B1 F5 Li2 (space group I4₁/amd), valence-band holes by HSE06 + SOC (remark: The holes are so heavy that they may hop rather than move in bands, which the calculation assumes) → Seebeck coefficient (1e+18 cm⁻³ doping, 900 K) 942 uV/K, Seebeck coefficient (1e+19 cm⁻³ doping, 900 K) 743 uV/K, Seebeck coefficient (1e+20 cm⁻³ doping, 900 K) 545 uV/K, Seebeck coefficient (1e+21 cm⁻³ doping, 900 K) 346 uV/K
H10 Mg3 Sr2 (space group C2/m), negative charge carriers (e⁻) by HSE06 + SOC → Seebeck coefficient (1e+18 cm⁻³ doping, 900 K) -639 uV/K, Seebeck coefficient (1e+19 cm⁻³ doping, 900 K) -441 uV/K, Seebeck coefficient (1e+20 cm⁻³ doping, 900 K) -247 uV/K, Seebeck coefficient (1e+21 cm⁻³ doping, 900 K) -85 uV/K